DFT results

[vdW-DF-cx] CoRu5Sc6 (Immm, No. 71) (remark: doubtful: it includes the strain energy of another functional's geometry): energy of formation = -0.52 eV/atom
[vdW-DF-cx] ZnAu3Y4 (P4/mmm, No. 123), (110) slab, thickness t = 7.5 Å (remark: doubtful): density of states within about 0.2 eV of the Fermi level = 0.817 states/eV per atom